RaIr2Ge2 (I4/mmm) / r2SCAN+rVV10 / net spin moment 0.00 Bohr magnetons per atom
LuAu4 (I4/m) / r2SCAN+rVV10 / density 17.56 g/cm^3 / ΔE vs. competing phases -30 meV atom⁻¹ / cohesive energy 4.59 eV per atom / DOS(E_F) 0.26 per eV per atom
HfGeS4 (C2/m) / r2SCAN+rVV10 / E_f -1.02 eV per atom
LiGaP2S6(0001) surface (P312) / r2SCAN+rVV10 / ionisation potential from a semi-local functional 6.49 eV / E_vac − E_CBM (semilocal DFT) 4.66 eV
arsenic-doped WSe2 with a dopant concentration of 10^17.1 cm⁻³, annealed at 425 °C after growth at 1100 °C, an anion share of 0.15 and a hydrogen partial pressure of 10^−3.5 bar / VASP (PBEsol with hybrid band edges) (remark: an upper limit) / log₁₀(compensating charge density/cm⁻³) 12
BaHfN2 (P4/nmm), hydrogen interstitial / r2SCAN, against HSE06's band edges / E_C − E_D 0.34 eV / defect acceptor level above the valence band edge 1.95 eV / energy separation between the deepest defect level and the nearest band edge 0.34 eV
Cs3Mg(PH2)2(PO4) (P-1) / r²SCAN / E_f -1.46 eV per atom
BN: monolayer hexagonal BN with 2 B and 2 O added, and 1 N removed, structure 6a1f10 / our DFT code (PBEsol) / E − E_initial -0.34 eV
Hf2N2S (P6_3/mmc) / r²SCAN / E_f -2.00 eV per atom
Rh3In/Os(0001) (ε = +2%, T = 110 °C, p = 10000 Pa) / RPBE (remark: counted from water less hydrogen) / ΔE(O*) 0.91 eV
ScAl3C3 (P6_3/mmc) / r²SCAN / net spin moment 0.00 Bohr magnetons per atom
MgAl2Te4 (R-3m) / vdW-DF3-opt2 / E_f -0.53 eV per atom
Na3NO4 (R3c) / PBEsol / net spin moment 0.00 Bohr magnetons per atom
4H-SiC crystal grown in hydrogen (10^−1 bar, 1950 °C, anion share 1) with Al incorporated at 10^18.8 cm⁻³ / VASP (PBEsol) (remark: hydrogen from H2 or its compound with the anion, whichever gives it the lower chemical potential) / base-10 logarithm of the hole concentration per cm³ 18.08 / log₁₀(compensating charge density/cm⁻³) 14.22 / chemical-potential supersaturation -1.21 eV
LiMgCl3 (P3m1) / r2SCAN+rVV10 / density 2.14 g/cm^3 / cohesive energy 3.59 eV per atom
ScCo2Si2 (I4/mmm) / r²SCAN / density 5.43 g/cm^3 / ΔE vs. competing phases -59 meV atom⁻¹ / cohesive energy 5.28 eV per atom / DOS(E_F) 0.42 per eV per atom
KAu(IO3)4 (P-1) / r²SCAN / average volume per atom 16.2 Å³ per atom
Bi2ThO5 (R-3m) / r2SCAN+rVV10 / computed VBM–CBM gap 1.70 eV
NiS2 (Pnnm) / r²SCAN / net spin moment 0.00 Bohr magnetons per atom
defect chalcopyrite CdIn2Se4(100) surface / r2SCAN+rVV10 / E_vac − E_CBM (semilocal DFT) 5.31 eV / ionisation potential from a semi-local functional 6.71 eV
ilmenite MgSnO3 / r2SCAN+rVV10 / density 5.67 g/cm^3 / ΔE vs. competing phases 5 meV atom⁻¹ / cohesive energy 5.14 eV per atom
Ba2Sb2O5 (P21/c) / r2SCAN+rVV10 / average volume per atom 17.5 Å³ per atom
PbO2 (P-3m1) / rev-vdW-DF2 / net spin moment 0.00 Bohr magnetons per atom
double perovskite Sr2MnTeO6 (P2_1/c), neutral oxygen vacancy defect, at the O-rich extreme / r2SCAN+U / formation enthalpy 3.74 eV
LiEr2Ni2 (P4/mbm) / r²SCAN / average volume per atom 18.9 Å³ per atom
ThSe2 (Fm-3m) / r2SCAN+rVV10 / E_f -2.00 eV per atom
YbGeTe2 (Fd-3m) / r2SCAN+rVV10 / density 7.19 g/cm^3 / cohesive energy 3.69 eV per atom
Tb2HfN2S2 (Cmce), gap: HSE06, wavelength: 589, thickness: 500 / r2SCAN with independent particles and HSE06's gap, where absorption reaches 1 per μm (remark: 0.61 eV above the gap) / photon energy at α = 1 × 10⁴ cm⁻¹ 2.74 eV
Na3POS3 (R3m), compare: structure / LDA against the same structure / LDA energy relative to the lower-energy structure reported for its trial 15 meV atom⁻¹
BaRh (P6_3/mmc) / PBE / net spin moment 0.00 Bohr magnetons per atom
NaNdTi2O6 (Pmn21), (100) surface / r²SCAN / surface formation energy 1.25 J/m^2
AlRh2V3O12 (Cmcm) / LDA / average volume per atom 11.2 Å³ per atom